[HSE06] HgZnTe2 (P-4m2), (100) surface, ending in HgTe over ZnTe, from the bulk band edges: ionisation energy = 5.40 eV
[HSE06] Ba3AlAs3(100) slab (Cmce), terminated by 2 Ba over 2 As, from the bulk band edges: ionisation energy = 3.21 eV
[r²SCAN] Be2Sn2AsP3(11-1) slab (C2), terminated by P over Sn, from the bulk band edges: ionisation energy = 5.31 eV
[r²SCAN+rVV10] In3SbS6(100) slab (P21/m), terminated by 2 S over In, from the bulk band edges: ionisation energy = 5.70 eV
[r²SCAN] MgCdSi2P4(110) slab (I-4), terminated by P over MgSi, from the bulk band edges: ionisation energy = 5.57 eV
[HSE06] CeHf7O16(100) slab (P-1), terminated by O over O and 2 O, from the bulk band edges: ionisation energy = 6.59 eV
[HSE06] AgCd2InS4(001) slab (Cm), terminated by Ag over S, from the bulk band edges: ionisation energy = 4.73 eV
[r²SCAN] YNiSb (F-43m), (100) surface, ending in Ni over YSb, from the bulk band edges: ionisation energy = 3.82 eV
[r²SCAN] CaMg2Ga2N4(010) slab (Cm), terminated by CaMg2Ga2N4 over CaMg2Ga2N4, from the bulk band edges: ionisation energy = 4.78 eV
[r²SCAN] Cu2CdSiSe3S (Cm), (001) surface, ending in half a plane of Cu over 2 Se, from the bulk band edges: ionisation energy = 4.78 eV
[r²SCAN] LaAg(SeO4)2(001) slab (P-1), terminated by O over O and O, from the bulk band edges: ionisation energy = 6.91 eV
[HSE06] Sn2SiS4 (P21/c), (100) surface, ending in Sn over S, from the bulk band edges: ionisation energy = 5.41 eV
[HSE06] Cs3Tl2Cl9 (cesium enneachlorodithallate(III)) (R-3c), (01-12) facet, terminated by a half-occupied layer of CsCl over 2 Cl, from the bulk band edges: ionisation energy = 7.85 eV
[r²SCAN] CsKMo3O10(001) slab (P-1), terminated by O over Cs, from the bulk band edges: ionisation energy = 6.84 eV
[HSE06] MgIn2F4(100) slab (C2/c), terminated by In over F, from the bulk band edges: ionisation energy = 3.98 eV
[HSE06] Ba4Ga2O7(010) slab (P21/c), terminated by Ba over Ba2O, from the bulk band edges: ionisation energy = 4.58 eV
[r²SCAN+rVV10] CsAu3Se2(0001) slab (P-3m1), terminated by a half-occupied layer of Cs over Se, from the bulk band edges: ionisation energy = 3.98 eV
[r²SCAN] Na3La9O3(BO3)8 (P-62m), (10-12) surface, ending in O (out of O2B) over half a plane of O, LaO, OB (out of O2B) and NaLaO4B2, from the bulk band edges: ionisation energy = 5.56 eV
[r²SCAN+rVV10] CuN3 (cuprous azide) (I41/amd), (100) facet, terminated by CuN3 over N, from the bulk band edges: ionisation energy = 4.52 eV
[r²SCAN+rVV10] Ba2MgAl2As4(001) slab (C2/m), terminated by Ba over As, from the bulk band edges (remark: The ionisation energy lies outside the usual range, so it may be wrong): ionisation energy = 1.47 eV
[HSE06] Mo3Se4S2 (P3m1), (0001) surface, ending in Se over Mo, Se and S, from the bulk band edges: ionisation energy = 5.58 eV
[r²SCAN+U] NiSeO4 (nickel(II) selenate) (Cmcm), (112) facet, terminated by O over O, from the bulk band edges: ionisation energy = 8.46 eV
[HSE06] MgH2Se2O8(011) slab (P21/c), terminated by O (out of HO) over a half-occupied layer of O, Se, H, H (out of HO) and 2 O, from the bulk band edges: ionisation energy = 9.94 eV
[HSE06] ordered Cd0.5Zn0.5Se(30-1) slab (Cm), terminated by Se over Cd2Zn2Se3, from the bulk band edges: ionisation energy = 6.19 eV